Simulation summary

the relaxation of a second structure type (r²SCAN) run on ZrRhSb (F-43m) finished: DFT energy gap difference (PbFCl-type minus starting phase) = -1.30 eV, change in volume ΔV/V_0 upon adopting the PbFCl prototype structure = -6.5 %
the relaxation of a second structure type (r²SCAN) run on NbRhSn half-Heusler finished: DFT energy gap difference (PbFCl-type minus starting phase) = -0.88 eV, change in volume ΔV/V_0 upon adopting the PbFCl prototype structure = -7.6 %
the relaxation of a second structure type (r²SCAN) run on half-Heusler ScNiSb finished: DFT energy gap difference (PbFCl-type minus starting phase) = -0.36 eV, change in volume ΔV/V_0 upon adopting the PbFCl prototype structure = -0.80 %
the relaxation of a second structure type (r²SCAN) run on ZrPdSn (F-43m, cubic) finished: DFT energy gap difference (PbFCl-type minus starting phase) = -0.56 eV, change in volume ΔV/V_0 upon adopting the PbFCl prototype structure = -5.8 %
the relaxation of a second structure type (r²SCAN) run on MgPdTe (F-43m, cubic) finished: DFT energy gap difference (PbFCl-type minus starting phase) = 0.00 eV, change in volume ΔV/V_0 upon adopting the PbFCl prototype structure = -3.1 %